rev-vdW-DF2//r²SCAN+rVV10 run on β-ZrF4(100) slab, ligand transfer F* + In(CH3)3 → CH3* + InF(CH3)2, which hands CH3 to a top Zr atom (originally bonded to 6 F), 1.54 nm² slab cell (remark: not checked against measurements) finished: energy of the most strongly bound state found relative to the separated reactants = -1.10 eV, energy change from the most tightly bound state found to the separated products = 2.16 eV
ωB97M-V//r²SCAN+rVV10 run on CdF2(111), ligand transfer F* + BCl3 → Cl* + BFCl2, which hands Cl to a top Cd atom (originally bonded to 7 F), 1.50 nm² slab cell (remark: not checked against measurements) finished: energy of the most strongly bound state found relative to the separated reactants = -2.86 eV, energy change from the most tightly bound state found to the separated products = 1.48 eV
RPBE//r²SCAN+rVV10 run on ZnF2(110), ligand transfer F* + GeCl4 → Cl* + GeFCl3, which hands Cl to a top Zn atom (originally bonded to 5 F), 1.65 nm² slab cell (remark: not checked against measurements) finished: energy of the most strongly bound state found relative to the separated reactants = 0.19 eV, energy change from the most tightly bound state found to the separated products = -0.21 eV
HSE06-D3(BJ)//r²SCAN+rVV10 run on β-PbF2(111) slab, ligand transfer F* + AlCl(CH3)2 → Cl* + AlF(CH3)2, which hands Cl to a top Pb atom (originally bonded to 7 F), 1.35 nm² slab cell (remark: not checked against measurements) finished: energy of the most strongly bound state found relative to the separated reactants = -2.65 eV
rev-vdW-DF2//r²SCAN+rVV10 run on ScF3(100) surface at its five-coordinated site, ligand transfer F* + AlCl2(CH3) → Cl* + AlFCl(CH3), which hands Cl to a top Sc atom (originally bonded to 5 F), 1.62 nm² slab cell (remark: not checked against measurements) finished: energy of the most strongly bound state found relative to the separated reactants = -2.88 eV, energy change from the most tightly bound state found to the separated products = 2.75 eV
RPBE//r²SCAN+rVV10 run on MgF2(110), ligand transfer F* + AlCl2(CH3) → Cl* + AlFCl(CH3), which hands Cl to a top Mg atom (originally bonded to 5 F), 1.58 nm² cell (remark: not checked against measurements) finished: energy of the most strongly bound state found relative to the separated reactants = -0.94 eV